Simulation summary

According to HSEsol+SOC, NbVFe<sub>2</sub>Sb<sub>2</sub> (P-4m2) (remark: doubtful: it includes the strain energy of another functional's geometry) has an energy of mixing from NbFeSb and VFeSb in the F-43m structure of 15.68 meV/atom.
According to HSEsol+SOC, NbV<sub>3</sub>Fe<sub>4</sub>Sb<sub>4</sub> (P-43m) (remark: doubtful: it includes the strain energy of another functional's geometry) has an energy of mixing from NbFeSb and VFeSb in the F-43m structure of 12.38 meV/atom.